Calculated properties

* WMo₂N₃ [#194], at 5 GPa: r²SCAN unit-cell edge length a 2.836 angstrom, cell length c 17.09 angstrom, density ρ 11.66 g/cm3, average distance from each atom to its closest neighbor 2.163 angstrom, minimum first-shell coordination distance d_min of N 2.162 angstrom, distance from nitrogen to the furthest atom in its first coordination sphere 2.185 angstrom